Computed values

- lautite (CuAsS) (space group Pnma), +2% biaxial strain in the (001) plane, other dimensions held: r2SCAN density of states N(E) averaged over approximately E$_F$ ± 0.4 eV 0.080 states/eV per atom, energy difference ΔE with respect to the unstrained lattice 7.234 meV per atom, mean biaxial stress (tension positive) 3.057 GPa
- W$_4$SeTe$_7$ (space group Pm), +3% biaxial strain in the (001) plane, other dimensions held: LDA density of states N(E) averaged over approximately E$_F$ ± 0.4 eV 0.314 states/eV per atom, energy difference ΔE with respect to the unstrained lattice 28.18 meV per atom, mean biaxial stress (tension positive) 5.873 GPa
- AlB$_5$N$_3$As$_3$ (space group Cm): rSCAN density of states N(E) averaged over approximately E$_F$ ± 0.4 eV 0.033 states/eV per atom
- ReMoO6 (space group P4212): PBE density of states N(E) averaged over approximately E$_F$ ± 0.4 eV 0.164 states/eV per atom
- polarite (BiPd): PBEsol density of states N(E) averaged over approximately E$_F$ ± 0.4 eV 0.461 states/eV per atom
- NbTiN$_2$ (space group P-6): PBE density of states N(E) averaged over approximately E$_F$ ± 0.4 eV 0.411 states/eV per atom
- PtS$_2$ (space group Pa-3): optB88-vdW density of states N(E) averaged over approximately E$_F$ ± 0.4 eV 0.713 states/eV per atom, Hill-averaged shear modulus G$_H$ 44.36 GPa, polycrystalline Young's modulus (Hill) 119.6 GPa, energy relative to the 1T phase 250.1 meV per atom
- B2 BePd (space group Pm-3m): PBE (remark: doubtful) density of states N(E) averaged over approximately E$_F$ ± 0.4 eV 0.340 states/eV per atom